First-principles data

Calculations on the band of the umbrella of CH3 bonded to O (mixed with the antisymmetric deformation of CH3 bonded to O; 8 modes per cell) on α-cristobalite SiO2(101) with 4.9 OCH3 per nm² (1.6 nm² cell) with r2SCAN+rVV10 (remark: not checked against measurements) yield an out-of-plane IR intensity per cell of 0.8 km/mol.

Calculations on the band of the Si-H stretch of SiH bonded to B and two Si (one mode per cell) at the reacting site after the step BH3(g) + H* → BH2* + H2(g) (at a surface Si atom) on Si(001)-(2×1):H surface (2.4 nm² cell) with PBEsol (remark: not checked against measurements; the product may have lower forms; rough, from few k-points) yield an infrared band strength per cell, summed over the two in-plane axes of 83 km/mol.

With PBEsol, we obtain for the band of the bend of OH bonded to Ge and Hf (the lower in wavenumber of 2 such; one mode per cell) at the reacting site after the step O-H* + HfCl4 → O-HfCl3* + HCl on fully passivated Ge(100)-2×1 with one OH on each dimer atom along one side of the row and one H on each along the other (1.3 nm² cell) (remark: not checked against measurements; the product may have lower forms; rough, from few k-points) an infrared band strength per cell, summed over the two in-plane axes of 90 km/mol.

Calculations on the band of the symmetric N-H stretch of weakly hydrogen-bonded NH2 bonded to Si (one mode per cell) at the reacting site after the step N-H* + SiMe2(NMe2)2 → N-SiMe(NMe2)2* + CH4 on β-Si3N4(0001) with 6.0 NH2 and 6.0 NH per nm² (1.5 nm² cell) with PBEsol (remark: not checked against measurements; the product may have lower forms) yield an out-of-plane IR intensity per cell of 19 km/mol.

Calculations on the band of the bend of CH bonded to two C and Ru (mixed with the bend of NH bonded to C and Ru; C-C stretch of CH bonded to two C and Ru; the 7th highest in wavenumber of 7 such; 5 modes per cell) at the reacting site after the step aniline → NHPh* + H* (aniline dissociates at a bond to H) on bare Ru(0001) (1.0 nm² cell) with rev-vdW-DF2 (remark: not checked against measurements; the product may have lower forms) yield an out-of-plane IR intensity per cell of 47 km/mol.

With PBEsol, we obtain for the band of the antisymmetric Hf-O stretch of O bonded to three Hf (mixed with the skeletal bend at Hf bonded to seven O; one mode per cell) at the reacting site after the step HfCl4 → HfCl3* + Cl* on ($\bar{1}$11)-oriented monoclinic HfO$_2$ with a bare surface (1.3 nm² cell) (remark: not checked against measurements; the product may have lower forms) an out-of-plane IR intensity per cell of 75 km/mol.